Calculated properties

transition-state theory on r2SCAN+rVV10 predicts that a single Nb adatom at an A step (with a square microfacet) of Ag(111) (remark: this method missed its lab check on barriers; the adatom is metastable, as it's lower once it enters or rearranges the surface; the prefactor is assumed, and may be tenfold off) has a rate per path of descending the step by exchange (25 °C) of 1.3e+10 s⁻¹ and a rate per path of descending the step by exchange (100 °C) of 3.1e+10 s⁻¹.